At the DD-PBE0 on HSE06 geometries level, a H–N defect pair (H(i)–N(C)) in cubic diamond (carbon) (charge +1, spin 1/2, about C3v symmetry) shows a total carbon spin population of 0.65 electrons, a total hydrogen spin population of 0.13 electrons and a total nitrogen spin population of 0.22 electrons.
At the DD-PBE0 on HSE06 geometries level, interstitial O next to interstitial O in 4H-SiC [P63mc] (4H polytype, charge -1, spin 1/2, about C1 symmetry) (remark: this charge is never the stable one) shows a total carbon spin population of 0.62 electrons, a total oxygen spin population of 0.27 electrons and a total silicon spin population of 0.11 electrons.